DFT (r2SCAN) predicts that the F-O pair (interstitial F and interstitial O) in CuAl2 [I4/mcm] (θ phase structure, 96-site supercell, 4.47 Å apart, sharing no host neighbours, F beside 2 Al, O beside 4 Al) has a relaxation volume difference ΔΩ_rel (pair minus sum of isolated defects) of 0.2 Å³, a largest shift in position of any host atom of 0.43 Å, a minimum F-Al distance of 1.78 Å and a minimum O-Al distance of 1.90 Å.
HSE06 ΔSCF on r2SCAN+rVV10 geometries gives a V atom (bonded to O and 3 Cl, and to O of the surface) of intact adsorbed VOCl3 on α-cristobalite SiO2(101) with 4.9 single silanols per nm² (coverage 0.61 per nm²) (remark: not checked against measurements; less sure, as electrons probably drifted into a level that the hole pulls down; less sure for a transition metal in a compound) a V 2p3/2 binding energy shift vs. gaseous VOCl3 (reference V bonded to O and 3 Cl) of -0.74 eV.
DFT (r2SCAN) predicts that Li_i diffusion in InP (path: the lowest for long-range travel, charge +1) (remark: this method missed its lab check) has a migration barrier at a hydrostatic volumetric strain of -1.5% of 0.630 eV, a migration barrier at a hydrostatic volumetric strain of +1.5% of 0.613 eV, a migration energy at -2% biaxial strain in the (001) plane for the most favorable orientation of 0.625 eV, a migration energy at +2% biaxial strain in the (001) plane for the most favorable orientation of 0.604 eV, an E_m under [110] uniaxial stress at -1% strain (most favourable orientation) of 0.616 eV and an E_m under [110] uniaxial stress at +1% strain (most favourable orientation) of 0.613 eV.
optB88-vdW//r2SCAN+rVV10 gives the reaction [C5H7O2]* + HfCp(NMe2)3 → NMe2* + [C5H7O2]Hf(C5H5)(NMe2)2* (HfCp(NMe2)3 = (cyclopentadienyl)tris(dimethylamido)hafnium) at a full inhibitor layer of acetylacetone (enol) (bound by Hacac + OH* → C5H7O2* + H2O; 3.3 per nm²), less one molecule per cell, on non-crystalline HfO2 with 6.7 surface OH groups per square nanometer (slab cell with a surface area of 1.19 nm²) (remark: not checked against measurements; one patch of a glass that a learned potential made; other bonds change too) a ΔE_rxn (separated reactants → adsorbed products) of -0.31 eV.
transition-state theory on optB88-vdW//r2SCAN+rVV10 predicts that the reaction aniline → NHPh* + H* (by N-H scission) on hydroxylated wurtzite ZnO(0001) (5.6 bridging OH/nm²) (lateral cell area 1.08 nm², under 10 Pa of gas) (remark: r2SCAN+rVV10 missed its lab check on sticking probabilities; includes a rearrangement of the surface; the polar slab has an unscreened field; the product can fall back, so it assumes a further step that takes 1 s) has a log10 of net reaction events per site per second at 150 °C, disregarding competing reactions of -3.8, a log10 of net reaction events per site per second at 250 °C, disregarding competing reactions of -3.4, a log10 of net reaction events per site per second at 350 °C, disregarding competing reactions of -4.8 and a log10 of net reaction events per site per second at 450 °C, disregarding competing reactions of -6.1.
scalar-relativistic LDA gives the isolated neutral Ar–Mo diatomic system (lowest-energy electronic solution found, vs. two non-interacting atoms) (remark: not checked against measurements) a pair potential V(r) at r = 1.2 Å of 52.79 eV, a pair potential V(r) at r = 1.3 Å of 35.28 eV, a pair potential V(r) at r = 1.4 Å of 23.58 eV, a pair potential V(r) at r = 1.5 Å of 15.72 eV, a pair potential V(r) at r = 1.6 Å of 10.43 eV and a pair potential V(r) at r = 1.8 Å of 4.578 eV.
rev-vdW-DF2//r2SCAN+rVV10 gives the reaction C6H6 → C6H5* + H* (by C-H scission) on pristine Ru(0001) (slab cell with a surface area of 1.01 nm²) (remark: not checked against measurements) a ΔE_rxn (separated reactants → adsorbed products) of -2.05 eV.
optB88-vdW//rev-vdW-DF2 predicts that loss of one O atom from adsorbed WOCl to the surface, forming WCl* and O*, on Si-terminated WSi2(112) in the tetragonal phase (remark: the same calculation in rev-vdW-DF2 missed its lab check; a much lower path may exist) has an E_TS − E_IS, with the adsorbed reactant as initial state of 1.24 eV.
RPBE on rescaled r2SCAN geometries gives an unsupported nanowire of diameter 0.59 nm with its axis along [100], made of TiSi [Pnma] (12 atoms per unit cell, composition Ti6Si6, T = 300 K, transport along the wire axis) (remark: not checked against measurements; partly reconstructed from the ideal cut) a ballistic Landauer conductance at μ − E_F = -0.2 eV of 0.918 G₀, a ballistic Landauer conductance at μ − E_F = -0.1 eV of 0.620 G₀, a ballistic Landauer conductance at μ − E_F = +0.1 eV of 0.447 G₀ and a ballistic Landauer conductance at μ − E_F = +0.2 eV of 0.819 G₀.
r2SCAN-D4/SMD//B3LYP-D4 with no outer waters predicts that the aqueous conversion of [Zn(H3SiO4)2(H2O)3] (trigonal bipyramidal, singlet, ligand bound by 2 O, protonated at O ×6) to [Zn(H3SiO4)2(H2O)2] (tetrahedral, singlet, ligand bound by 2 O, protonated at O ×6) (balanced by liquid water; ligand, in any protonation state: silicate) (remark: not checked against measurements) has a ΔG° at 25 °C of 5.6 kJ/mol.
rev-vdW-DF2 gives the conversion of adsorbed Rh(C2H5)(CO)2 and adsorbed hydrogen into adsorbed Rh(CO)2 and adsorbed C2H6 on Rh(111) a Rh-C bond length in the transition state (breaking bond) of 2.27 Å, a forming C-H bond distance at the TS of 1.53 Å, a TS imaginary mode frequency with a frozen slab (absolute value) of 922 cm-1, a Bader charge on the adsorbate in the transition state (net) of -0.06 e and an E_ZPE(TS) − E_ZPE(IS) of -0.02 eV.
r2SCAN+rVV10 gives N-bonded H_i⁺ at the (10-10) 180° domain wall in w-AlN (zigzag inversion domain wall IDB*, defect charge +1, one defect in every 185 Å² of wall plane, wall held planar throughout its motion) (remark: not checked against measurements) an E_b of the pristine domain wall (same wall area) of 6.034 eV.
rev-vdW-DF2 gives the splitting of adsorbed BH2N(C(CH3)(NCH3))(CH3) into surface-bound BH2 and N,N'-dimethylacetamidinate fragments on the (111) face of nickel (Me-amd: N,N'-dimethylacetamidinate) (remark: this method missed its lab check) an E_TS − E_IS, with the adsorbed reactant as initial state of 0.88 eV and an E_TS relative to the gas-phase reactant of -1.46 eV.
DFT (r2SCAN) gives a Si dangling bond (three Si back-bonds) near the interface of SiO2 on Si0.75Ge0.25(001) coherently strained to Si (0.8 Å into the Si0.75Ge0.25 from interface 2, total charge 0, reaction: Si• + HF → Si-F + H) (remark: one path at one site in one model; the released atom ends up bonded, not free; the products have a lower arrangement; not checked against measurements) a back-reaction barrier, E_b,rev of 1.41 eV and an energy of the final state relative to the initial state of -0.37 eV.
RPBE predicts that N2H4 on clean Cu(111) (molecularly adsorbed at 1.14 per nm²) has a shortest bond length between an N atom of the adsorbate and an Cu atom of the surface of 2.31 Å.
DFT (r2SCAN) gives a Zn atom (bonded to 5 O; 2.93 Å from the defect) at an O vacancy holding one H (charge -1; as H on metal; the missing O was bonded to 2 In and 1 Zn; nearest metals In at 2.0 Å, In at 2.1 Å, Zn at 2.4 Å, Ga at 2.8 Å and Ga at 2.9 Å) in InGaZnO4 in the amorphous state (remark: such values missed their lab check; a learned potential made the glass; metals trap two of the electrons, and in HSE06 such forms are almost never as stable as charge +1) a zinc-67 quadrupolar coupling C_Q of 24.3 MHz and an electric field gradient asymmetry parameter of 0.06.